Computed values

We ran PBEsol on HSE06 geometries on Ni at the Zr position (NiZr) in monoclinic O2Zr (charge +1, spin 1/2, about C1 symmetry, nucleus: Zr with 7 O at 2.04 to 2.42 Å, 2.42 Å from the atom with the most spin) (remark: not checked against measurements; a lower, rearranged state exists) and found that its quadrupole coupling eQVzz/h of ⁹¹Zr is -44.3 MHz. We ran r2SCAN on HSE06 geometries on the Sr–W complex (SrHf–WHf) in ordered Hf0.5Zr0.5O2 in Pc (polar orthorhombic phase, Hf and Zr in alternate (001) planes, charge +1, spin 1/2, about C1 symmetry, nucleus: Zr with 7 O at 2.02 to 2.33 Å, 2.1 Å from the atom with the most spin) (remark: this charge is never the stable one) and found that its quadrupole coupling eQVzz/h of ⁹¹Zr is -18.4 MHz and its net spin on the atom (in its Voronoi cell) is -0.012 electrons.